Relaxed structures from a DFT study of the reaction O-SnI3* + H2O → O-SnI2(OH)* + HI (co-reactant's ligand exchange; following O-H* + SnI4 → O-SnI3* + HI; the grafted Sn is bonded to one O and one OH of the surface) on hydroxylated bixbyite In2O3(111), with 3.4 bridging OH per nm²

They can include metastable forms and reference structures, such as a clean host or a free molecule. Learned potentials proposed many of the starting structures, and made any amorphous part.

A slab (H12I2In48O79Sn), relaxed in r2SCAN+rVV10 with the first 49 atoms held:
142
Lattice="14.3236 0 0 -7.1618 12.4046 0 0 0 27.5" pbc="T T F"
H 4.276 0.312 6.001
H 11.913 3.546 6
H 5.291 8.563 6
H 0.086 6.326 6.257
H -1.729 9.163 6.256
H 1.632 9.319 6.257
O 4.125 0.157 6.938
O 12.12 3.493 6.937
O 5.232 8.755 6.94
O -0.043 6.332 7.211
O 1.694 9.202 7.21
O -1.659 9.272 7.21
O 3.449 5.996 7.622
O -3.696 6.416 7.621
O 0.241 12.394 7.621
O 8.838 3.029 7.812
O 5.363 3.233 7.812
O 7.277 6.14 7.812
O 10.528 0.13 7.859
O 2.008 3.218 7.858
O 8.942 9.052 7.859
In -1.904 5.331 8.169
In 3.492 8.091 8.17
In -1.595 11.385 8.169
In 3.666 1.933 8.328
In 7.031 1.986 8.265
In 10.812 2.209 8.328
In 9.084 5.096 8.264
In 5.364 5.319 8.264
In 7 8.26 8.328
In -0.003 8.269 8.389
In 1.7 5.216 8.525
In -3.497 8.32 8.525
In 1.79 11.269 8.525
In 0.347 2.245 8.673
In -5.394 10.978 8.673
In 5.04 11.583 8.672
O 1.87 0.644 8.817
O 12.826 1.298 8.816
O 6.782 10.46 8.818
O -0.257 4.351 9.133
O 3.517 10.007 9.134
O -3.268 10.448 9.133
O 5.279 0.783 9.196
O 11.002 4.181 9.196
O 5.198 7.437 9.195
O -1.653 7.294 9.305
O 1.667 7.327 9.305
O -0.021 10.185 9.306
O 7.325 2.227 10.339
O 5.449 4.94 10.328
O 8.727 5.185 10.34
O 10.542 1.833 10.55
O 3.477 2.355 10.52
O 7.45 8.205 10.523
O 1.941 4.888 10.684
O -3.9 8.277 10.694
O 1.957 11.652 10.711
O 0.301 2.03 10.836
O -5.554 11.137 10.835
O 5.257 11.648 10.841
In 12.554 1.356 11.141
In 2.059 0.871 11.161
In 5.387 1.311 11.186
In 10.502 4.034 11.214
In 5.566 7.075 11.212
In 6.889 10.178 11.166
In 0.003 4.148 11.307
In -3.579 10.336 11.315
In 3.577 10.33 11.315
In 7.16 4.118 11.366
In 0.263 10.481 11.441
In 8.768 1.184 11.532
In 3.812 4.231 11.465
In 1.781 6.931 11.452
In 8.906 6.978 11.467
In -2.061 7.388 11.459
O -0.291 6.26 11.768
O 1.862 9.038 11.78
O -1.593 9.54 11.793
O -1.923 3.397 11.932
O 5.185 9.042 11.954
O -3.259 12.387 11.951
O 6.855 0.055 12.083
O 10.839 5.918 12.133
O 3.759 6.431 12.125
O 5.597 3.04 12.387
O 8.886 3.25 12.394
O 7.001 6.018 12.37
O 1.653 0.989 13.282
O 12.687 0.959 13.255
O 7.215 10.462 13.27
O 0.277 3.97 13.475
O 3.311 4.085 13.465
O 9.033 7.476 13.467
O -3.886 10.192 13.479
O 3.577 10.678 13.484
O 9.049 0.727 13.654
O 1.484 7.003 13.796
O -1.86 7.623 13.791
In 2.096 9.098 13.947
O 0.365 10.268 13.909
In -0.339 6.041 13.957
In -1.797 9.676 13.974
In -1.654 3.078 14.107
In 5.376 9.449 14.141
In -3.744 12.342 14.124
In 7.103 0.081 14.2
In -7.141 12.385 14.196
In 3.492 6.075 14.33
In 10.655 6.343 14.334
In 10.969 0.204 14.362
In 7.28 6.291 14.445
In 1.875 2.937 14.48
In 8.944 2.958 14.481
In 5.185 3.2 14.455
In 8.749 9.296 14.47
O 3.781 8.161 14.746
O -1.995 5.073 14.777
O -1.86 11.609 14.786
O 7.006 2.133 14.891
O 10.897 2.3 14.933
O 8.947 5.042 14.884
O 5.458 5.255 14.886
O 3.661 1.846 15.035
O 6.919 8.29 15.015
O 0.02 1.957 15.344
O 5.571 11.419 15.331
O -5.485 11.406 15.376
O 2.169 4.81 15.679
O -4.079 8.133 15.678
H -0.056 1.671 16.272
H -5.682 11.602 16.306
O 3.302 12.052 16.449
H 2.265 4.82 16.636
H -4.164 8.03 16.63
H 10.002 0.303 16.99
Sn 5.171 11.629 17.301
O 14.183 0.068 17.413
I 5.171 9.092 18.15
H -0.009 0.39 18.313
I 11.524 0.772 19.457

A slab (H12I2In48O79Sn), relaxed in r2SCAN+rVV10 with the first 49 atoms held:
142
Lattice="14.3236 0 0 -7.1618 12.4046 0 0 0 27.5" pbc="T T F"
H 4.276 0.312 6.001
H 11.913 3.546 6
H 5.291 8.563 6
H 0.086 6.326 6.257
H -1.729 9.163 6.256
H 1.632 9.319 6.257
O 4.125 0.157 6.938
O 12.12 3.493 6.937
O 5.232 8.755 6.94
O -0.043 6.332 7.211
O 1.694 9.202 7.21
O -1.659 9.272 7.21
O 3.449 5.996 7.622
O -3.696 6.416 7.621
O 0.241 12.394 7.621
O 8.838 3.029 7.812
O 5.363 3.233 7.812
O 7.277 6.14 7.812
O 10.528 0.13 7.859
O 2.008 3.218 7.858
O 8.942 9.052 7.859
In -1.904 5.331 8.169
In 3.492 8.091 8.17
In -1.595 11.385 8.169
In 3.666 1.933 8.328
In 7.031 1.986 8.265
In 10.812 2.209 8.328
In 9.084 5.096 8.264
In 5.364 5.319 8.264
In 7 8.26 8.328
In -0.003 8.269 8.389
In 1.7 5.216 8.525
In -3.497 8.32 8.525
In 1.79 11.269 8.525
In 0.347 2.245 8.673
In -5.394 10.978 8.673
In 5.04 11.583 8.672
O 1.87 0.644 8.817
O 12.826 1.298 8.816
O 6.782 10.46 8.818
O -0.257 4.351 9.133
O 3.517 10.007 9.134
O -3.268 10.448 9.133
O 5.279 0.783 9.196
O 11.002 4.181 9.196
O 5.198 7.437 9.195
O -1.653 7.294 9.305
O 1.667 7.327 9.305
O -0.021 10.185 9.306
O 7.32 2.235 10.336
O 5.448 4.939 10.33
O 8.725 5.188 10.34
O 10.543 1.833 10.548
O 3.474 2.355 10.522
O 7.453 8.207 10.522
O 1.942 4.889 10.684
O -3.899 8.275 10.691
O 1.959 11.651 10.71
O 0.297 2.03 10.836
O -5.555 11.14 10.837
O 5.257 11.646 10.841
In 12.551 1.352 11.139
In 2.052 0.873 11.17
In 5.381 1.314 11.187
In 10.502 4.038 11.212
In 5.567 7.072 11.211
In 6.891 10.179 11.169
In 0.005 4.147 11.309
In -3.578 10.335 11.313
In 3.579 10.321 11.309
In 7.159 4.123 11.369
In 0.268 10.479 11.441
In 8.762 1.188 11.516
In 3.81 4.231 11.471
In 1.782 6.931 11.458
In 8.907 6.981 11.468
In -2.058 7.388 11.46
O -0.29 6.258 11.771
O 1.866 9.036 11.786
O -1.587 9.537 11.788
O -1.925 3.39 11.936
O 5.192 9.037 11.951
O -3.267 12.392 11.952
O 6.851 0.056 12.074
O 10.839 5.919 12.134
O 3.759 6.431 12.126
O 5.598 3.041 12.39
O 8.89 3.258 12.393
O 7.001 6.02 12.374
O 12.675 0.95 13.264
O 1.632 0.998 13.296
O 7.208 10.47 13.278
O 0.283 3.97 13.476
O 3.307 4.085 13.471
O 9.029 7.475 13.47
O -3.875 10.176 13.46
O 3.585 10.669 13.47
O 9.045 0.75 13.627
O 1.485 7.006 13.8
O -1.855 7.619 13.792
O 0.372 10.274 13.902
In -0.337 6.039 13.961
In 2.102 9.1 13.961
In -1.791 9.675 13.969
In -1.649 3.071 14.101
In 5.381 9.438 14.137
In -3.743 12.34 14.117
In 7.104 0.084 14.191
In -7.149 12.384 14.224
In 10.946 0.197 14.327
In 3.491 6.073 14.336
In 10.656 6.345 14.336
In 1.873 2.939 14.498
In 8.943 2.962 14.477
In 5.184 3.199 14.459
In 7.279 6.296 14.452
In 8.757 9.296 14.47
O -1.997 5.064 14.77
O 3.788 8.158 14.752
O -1.858 11.61 14.777
O 7.01 2.131 14.895
O 8.948 5.042 14.886
O 5.46 5.253 14.883
O 3.661 1.843 15.028
O 10.898 2.297 14.981
O 6.922 8.294 15.031
O -5.445 11.403 15.339
O -0.011 1.95 15.363
O 5.572 11.379 15.362
O 2.172 4.811 15.685
O -4.075 8.135 15.675
H -0.316 1.866 16.287
H -5.515 11.512 16.305
O 3.15 12.014 16.323
H 2.246 4.84 16.643
H -4.151 8.047 16.63
H 9.758 0.24 16.797
H 11.694 1.732 16.794
Sn 5.065 11.737 17.267
O 12.355 1.315 17.381
I 7.564 11.574 18.507
I 3.894 9.743 18.666

A slab (H12I2In48O79Sn), relaxed in r2SCAN+rVV10 with the first 49 atoms held:
142
Lattice="14.3236 0 0 -7.1618 12.4046 0 0 0 27.5" pbc="T T F"
H 4.276 0.312 6.001
H 11.913 3.546 6
H 5.291 8.563 6
H 0.086 6.326 6.257
H -1.729 9.163 6.256
H 1.632 9.319 6.257
O 4.125 0.157 6.938
O 12.12 3.493 6.937
O 5.232 8.755 6.94
O -0.043 6.332 7.211
O 1.694 9.202 7.21
O -1.659 9.272 7.21
O 3.449 5.996 7.622
O -3.696 6.416 7.621
O 0.241 12.394 7.621
O 8.838 3.029 7.812
O 5.363 3.233 7.812
O 7.277 6.14 7.812
O 10.528 0.13 7.859
O 2.008 3.218 7.858
O 8.942 9.052 7.859
In -1.904 5.331 8.169
In 3.492 8.091 8.17
In -1.595 11.385 8.169
In 3.666 1.933 8.328
In 7.031 1.986 8.265
In 10.812 2.209 8.328
In 9.084 5.096 8.264
In 5.364 5.319 8.264
In 7 8.26 8.328
In -0.003 8.269 8.389
In 1.7 5.216 8.525
In -3.497 8.32 8.525
In 1.79 11.269 8.525
In 0.347 2.245 8.673
In -5.394 10.978 8.673
In 5.04 11.583 8.672
O 1.87 0.644 8.817
O 12.826 1.298 8.816
O 6.782 10.46 8.818
O -0.257 4.351 9.133
O 3.517 10.007 9.134
O -3.268 10.448 9.133
O 5.279 0.783 9.196
O 11.002 4.181 9.196
O 5.198 7.437 9.195
O -1.653 7.294 9.305
O 1.667 7.327 9.305
O -0.021 10.185 9.306
O 7.322 2.228 10.337
O 5.447 4.94 10.327
O 8.725 5.188 10.339
O 3.475 2.354 10.519
O 7.451 8.205 10.522
O 10.541 1.831 10.552
O 1.941 4.888 10.683
O -3.899 8.275 10.692
O 1.958 11.652 10.713
O 0.299 2.029 10.837
O -5.551 11.142 10.834
O 5.257 11.647 10.842
In 12.552 1.353 11.142
In 2.056 0.873 11.165
In 5.386 1.311 11.187
In 10.501 4.033 11.213
In 5.566 7.072 11.209
In 6.893 10.179 11.161
In 0.006 4.148 11.308
In -3.578 10.334 11.314
In 3.576 10.334 11.319
In 7.157 4.12 11.363
In 0.267 10.481 11.443
In 8.763 1.185 11.532
In 3.81 4.229 11.466
In 1.783 6.932 11.454
In 8.906 6.979 11.468
In -2.06 7.388 11.461
O -0.288 6.259 11.772
O 1.869 9.039 11.788
O -1.587 9.539 11.788
O -1.92 3.392 11.929
O 5.185 9.043 11.947
O -3.264 12.392 11.953
O 6.854 0.056 12.085
O 10.839 5.914 12.134
O 3.758 6.427 12.12
O 5.591 3.043 12.383
O 8.879 3.253 12.386
O 6.998 6.018 12.371
O 12.682 0.943 13.264
O 1.639 0.998 13.293
O 7.228 10.46 13.262
O 0.28 3.968 13.48
O 3.301 4.081 13.465
O 9.034 7.476 13.466
O -3.874 10.181 13.465
O 3.58 10.682 13.503
O 9.047 0.728 13.651
O 1.486 7.001 13.8
O -1.859 7.624 13.786
O 0.37 10.266 13.911
In -0.338 6.047 13.961
In 2.1 9.093 13.96
In -1.79 9.677 13.97
In -1.649 3.087 14.098
In 5.387 9.426 14.12
In -3.737 12.341 14.118
In 7.106 0.083 14.207
In -7.141 12.376 14.2
In 3.491 6.067 14.33
In 10.655 6.346 14.337
In 10.964 0.22 14.356
In 1.868 2.933 14.492
In 8.924 2.973 14.472
In 5.176 3.198 14.453
In 7.274 6.292 14.45
In 8.757 9.293 14.471
O 3.793 8.147 14.73
O -1.99 5.081 14.781
O -1.857 11.611 14.784
O 6.997 2.138 14.88
O 10.882 2.35 14.891
O 8.94 5.051 14.889
O 5.454 5.25 14.882
O 3.655 1.843 15.035
O 6.921 8.286 15.021
O 5.614 11.328 15.336
O -5.446 11.413 15.347
O -0.029 1.93 15.367
O 2.165 4.799 15.686
O -4.076 8.14 15.679
H -0.304 1.801 16.295
H -5.498 11.45 16.316
O 10.63 0.098 16.516
H 2.267 4.806 16.642
H -4.184 8.042 16.629
H 10.689 1.042 16.732
Sn 5.16 11.505 17.263
O 12.946 0.93 17.778
I 3.465 9.598 18.172
I 7.504 10.407 18.394
H 13.59 0.861 18.493

A slab (H12I2In48O79Sn), relaxed in r2SCAN+rVV10 with the first 49 atoms held:
142
Lattice="14.3236 0 0 -7.1618 12.4046 0 0 0 27.5" pbc="T T F"
H 4.276 0.312 6.001
H 11.913 3.546 6
H 5.291 8.563 6
H 0.086 6.326 6.257
H -1.729 9.163 6.256
H 1.632 9.319 6.257
O 4.125 0.157 6.938
O 12.12 3.493 6.937
O 5.232 8.755 6.94
O -0.043 6.332 7.211
O 1.694 9.202 7.21
O -1.659 9.272 7.21
O 3.449 5.996 7.622
O -3.696 6.416 7.621
O 0.241 12.394 7.621
O 8.838 3.029 7.812
O 5.363 3.233 7.812
O 7.277 6.14 7.812
O 10.528 0.13 7.859
O 2.008 3.218 7.858
O 8.942 9.052 7.859
In -1.904 5.331 8.169
In 3.492 8.091 8.17
In -1.595 11.385 8.169
In 3.666 1.933 8.328
In 7.031 1.986 8.265
In 10.812 2.209 8.328
In 9.084 5.096 8.264
In 5.364 5.319 8.264
In 7 8.26 8.328
In -0.003 8.269 8.389
In 1.7 5.216 8.525
In -3.497 8.32 8.525
In 1.79 11.269 8.525
In 0.347 2.245 8.673
In -5.394 10.978 8.673
In 5.04 11.583 8.672
O 1.87 0.644 8.817
O 12.826 1.298 8.816
O 6.782 10.46 8.818
O -0.257 4.351 9.133
O 3.517 10.007 9.134
O -3.268 10.448 9.133
O 5.279 0.783 9.196
O 11.002 4.181 9.196
O 5.198 7.437 9.195
O -1.653 7.294 9.305
O 1.667 7.327 9.305
O -0.021 10.185 9.306
O 7.323 2.227 10.337
O 5.448 4.94 10.327
O 8.725 5.188 10.34
O 3.475 2.354 10.518
O 7.451 8.205 10.522
O 10.542 1.831 10.552
O 1.941 4.889 10.683
O -3.899 8.275 10.692
O 1.958 11.652 10.713
O 0.3 2.029 10.837
O -5.551 11.142 10.834
O 5.257 11.647 10.842
In 12.552 1.353 11.141
In 2.056 0.873 11.165
In 5.387 1.311 11.187
In 10.501 4.033 11.214
In 5.566 7.072 11.209
In 6.893 10.179 11.161
In 0.006 4.148 11.308
In -3.577 10.334 11.314
In 3.576 10.334 11.319
In 7.157 4.12 11.362
In 0.267 10.481 11.443
In 8.764 1.185 11.532
In 3.81 4.229 11.466
In 1.783 6.932 11.454
In 8.906 6.979 11.469
In -2.06 7.388 11.461
O -0.288 6.26 11.772
O 1.868 9.039 11.789
O -1.587 9.539 11.788
O -1.919 3.392 11.929
O 5.185 9.044 11.946
O -3.263 12.392 11.952
O 6.855 0.055 12.086
O 10.84 5.914 12.134
O 3.758 6.427 12.12
O 5.591 3.043 12.383
O 8.879 3.252 12.387
O 6.999 6.018 12.371
O 12.683 0.943 13.262
O 1.64 0.997 13.293
O 7.229 10.46 13.262
O 0.281 3.969 13.48
O 3.301 4.081 13.464
O 9.035 7.476 13.466
O -3.875 10.181 13.465
O 3.579 10.681 13.503
O 9.048 0.728 13.652
O 1.487 7 13.802
O -1.859 7.624 13.787
O 0.37 10.267 13.913
In -0.338 6.048 13.962
In 2.1 9.093 13.962
In -1.791 9.677 13.972
In -1.648 3.088 14.098
In 5.387 9.426 14.119
In -3.737 12.341 14.118
In 7.107 0.081 14.208
In -7.14 12.377 14.2
In 3.491 6.066 14.328
In 10.655 6.345 14.337
In 10.966 0.219 14.355
In 7.274 6.291 14.45
In 1.868 2.934 14.492
In 8.924 2.972 14.472
In 5.177 3.197 14.452
In 8.757 9.293 14.472
O 3.794 8.146 14.728
O -1.99 5.081 14.781
O -1.857 11.611 14.785
O 6.998 2.137 14.88
O 10.884 2.351 14.891
O 8.94 5.05 14.889
O 5.454 5.248 14.882
O 3.654 1.843 15.036
O 6.921 8.285 15.02
O 5.611 11.329 15.333
O -5.447 11.413 15.349
O -0.028 1.93 15.366
O 2.165 4.796 15.687
O -4.076 8.142 15.679
H -0.303 1.797 16.294
H -5.499 11.45 16.318
O 10.639 0.117 16.52
H 2.278 4.796 16.642
H -4.184 8.047 16.63
H 10.713 1.066 16.716
Sn 5.158 11.508 17.261
O 12.971 0.925 17.776
I 3.441 9.609 18.147
I 7.486 10.379 18.392
H 13.621 0.844 18.484
